DFT results

compound, case, method, lowest molybdenum–carboxyl oxygen Wiberg bond order, largest molybdenum–carboxyl oxygen Wiberg bond order, lowest Mo–oxo Wiberg bond index, largest Wiberg bond order between Mo and an oxo ligand, Wiberg index for the molybdenum–hydroxide bond, Mo–OH2 Wiberg bond index
[MoO2(C2H3O2)(C2H4O2)(OH)(H2O)]⁰(aq), "distorted octahedral, singlet, ligand bound by 2 carboxyl O, protonated at carboxyl O; ligand, in any protonation state: acetate", ωB97M-V/SMD//B3LYP-D4 with no outer waters, 0.19, 0.51, 1.79, 1.81, 0.67, 0.19